β-LiFePO₄ by r2SCAN+U → electron mass (along a) 27 m_e
YZr3F15 (P-1) by r²SCAN → electron mass (at 3° from a) 11 m_e
Rb₄HgAs₂ (R3̄m) by r2SCAN+rVV10 → electron mass (in the ab plane) 0.31 m_e, electron mass (along c) 0.25 m_e
Rb₂AgAmBr₆ (C2/m) by r2SCAN+rVV10 → electron mass (at 16° from a) 2.1 m_e, electron mass (along b) 5.1 m_e, electron mass (at 16° from the normal to the ab plane) 12 m_e
Ca3Co2O7 (Cc) by r2SCAN+U → electron mass (along b) 2.7 m_e, electron mass (along c) 4.1 m_e
Ge₂ON₂ (Cmc2₁) by r²SCAN → electron mass (along c) 0.29 m_e, electron mass (along b) 0.35 m_e, electron mass (along a) 0.36 m_e
C₁₆H₁₂N₂O₅ (P1̄) by r2SCAN+rVV10 → electron mass (at 14° from a) 3.6 m_e, electron mass (at 7° from b) 40 m_e
K₃Re₂NCl₁₀ (I4/mmm) by r2SCAN+rVV10 → electron mass (in the ab plane) 6.2 m_e, electron mass (along c) 1.1 m_e
Cs₂CoU₃O₁₂ (R3̄m) by r2SCAN+U → electron mass (in the ab plane) 18 m_e
BaLaGaS₄ (P2₁/m) by r2SCAN+rVV10 → electron mass (at 7° from [10−1]) 0.55 m_e, electron mass (along b) 0.68 m_e, electron mass (at 22° from [101]) 0.94 m_e
TbErI6 (C2) by r2SCAN+rVV10 → electron mass (along b) 0.58 m_e, electron mass (at 10° from [101]) 0.72 m_e, electron mass (at 10° from [10−1]) 1.5 m_e
Sc₂VTe₄ (Cm) by r2SCAN+rVV10 → electron mass (along b) 0.30 m_e, electron mass (at 6° from the normal to the ab plane) 6.2 m_e, electron mass (at 6° from a) 7.9 m_e
Cs₂PbBrCl₃ (I4mm) by r2SCAN+rVV10 → electron mass (in the ab plane) 0.28 m_e, electron mass (along c) 3.5 m_e
HgCd₃Se₄ (Pmn2₁) by r2SCAN+rVV10 → electron mass (along c) 0.073 m_e, electron mass (along a) 0.076 m_e, electron mass (along b) 0.077 m_e
CsRb₂SiF₇ (P4/mbm) by r²SCAN → electron mass (in the ab plane) 0.48 m_e, electron mass (along c) 0.49 m_e
Gd(IO3)3 (P21/c) by r²SCAN → electron mass (at 17° from [101]) 3.0 m_e, electron mass (along b) 3.4 m_e, electron mass (at 17° from [10−1]) 6.2 m_e